Simulation summary

tetragonal ordered AlAs0.5P0.5 (#115) / PBE0 / theoretical band-gap energy: 2.59 eV